amorphous In-Zn oxide (In:Zn = 1:2), Zn atom (bonded to 4 O at 1.96 to 2.01 Å) (the higher in coupling of 2 such), defect-free, quenched sample 6 by r²SCAN (remark: such values missed their lab check; a learned potential made the glass) → quadrupole coupling C_Q of ⁶⁷Zn 32.9 MHz, field-gradient asymmetry η 0.13
MoC (molybdenum monocarbide) (space group P-6m2, no. 187), Na impurity, rich limits from the elemental reference phases or the onset of spontaneous vacancy formation, neglecting secondary compound phases by RPBE on r2SCAN geometries (remark: the same calculation in r2SCAN missed its lab check; this route is in doubt) → equilibrium activation energy of diffusion by Mo vacancies, from its most stable site (Mo-rich) 7.90 eV, equilibrium activation energy of diffusion by Mo vacancies, from its most stable site (C-rich) 7.53 eV